Crystal  Space group  System  Theory  Remark  Result
Na₃S₈Sn₄  C2/m  -  r²SCAN+rVV10  -  ρ 3.89 g/cm3; decomposition energy ΔE_d (compound minus competing phases) 76 meV/atom; E_coh per atom 3.56 eV atom⁻¹; electronic DOS g(E_F) 0.50 per eV per atom
Gd₂Ni₂O₅  C2/c  -  r2SCAN  -  largest local moment 6.85 Bohr magnetons; volume magnetization μ_0M 0.00 T; FM stabilisation energy against the most favourable competing order -11 meV per magnetic atom
Au₄In₂Pd  I4/mmm  -  r2SCAN  -  B_0 127 GPa
Pb3Ga3SbSi2O14  P321  -  HSE06  -  net spin moment 0.00 μ_B/atom
LaO₆SbSr₂  P2₁/c  -  r2SCAN  -  κ_L along a at room temperature (BTE, r2SCAN) 2.26 W/m-K; phonon thermal conductivity along b at room temperature from r²SCAN Boltzmann transport calculations 2.21 W/m-K; lattice contribution to the c-axis thermal conductivity at room temperature from Boltzmann transport theory at the r2SCAN level 2.18 W/m-K; κ-weighted median phonon MFP (r2SCAN, BTE, 300 K) 23.4 nm; isotopically pure average lattice thermal conductivity at room temperature (r2SCAN, BTE) 2.29 W/m-K; r2SCAN BTE 4ph share of heat-carrying phonon scattering at room temperature 11.6 %
CaPbTe₂  P4/mmm  -  r²SCAN+rVV10  -  net spin moment 0.00 μ_B/atom
Pd₄Sb₃Sn  Imm2  -  r²SCAN with the coupling to phonons  -  γ (r2SCAN) 9.94 mJ/(mol K²)
FeB-type GeZr  -  -  r²SCAN+rVV10, for the best-conducting or the mean polarisation  above a zero of ε1 at 0.33 eV that is too damped to count  ħω_p of the lowest plasmon (most conductive polarisation or polarisation average) 17.72 eV
Fe₃Ge₂Zr  Pmmn  wavelength: 633, thickness: 10  r2SCAN  -  b* (yellowness/blueness) 3; C* 3; flat-surface solar absorptance 44 %; visible light transmittance of a film 10 nm thick 25 %; hyperbolic bandwidth 0.00 eV; difference in reflectivity between polarization directions at a wavelength of 633 nm 2 points
MgMnTe₂  P4̄m2  element: Mn  r²SCAN+U (U by linear response)  -  E_g (r2SCAN+U, own U, V = 0) 3.06 eV
perovskite LaO₃Y  -  -  HSE06  -  calculated minimum direct band gap 6.33 eV
CaO₄Te  Pbcn  -  HSE06  -  calculated E_g 4.49 eV
CsIn₅S₈  C2/m  -  Boltzmann equation in r²SCAN+rVV10  -  fraction of the phonon thermal conductivity carried by interband tunneling at room temperature (r2SCAN BTE) 28.26 %; max-to-min anisotropy ratio of the phonon thermal conductivity at room temperature from r²SCAN BTE calculations 1.85; lowest directional κ_L at room temperature (r2SCAN, phonon BTE) 0.71 W/m-K; ⟨Γ/ω⟩ (phonon BTE, r2SCAN, 300 K) 5.30 %; average lattice thermal conductivity at room temperature from the Boltzmann transport equation with r2SCAN 0.91 W/m-K
Ga₂O₇Si₂  C2/c  -  r²SCAN+rVV10  -  mean atomic volume 10.9 A^3/atom
MgTi3N4  Pm-3m  spin-orbit: if heavy  r²SCAN with the coupling to phonons  -  r2SCAN electronic specific heat coefficient γ, including any spin-orbit correction 6.94 mJ/(mol K²)
Ba2CaTeO6  Fm-3m  (210) surface  r2SCAN  -  γ_surf 1.27 J m⁻²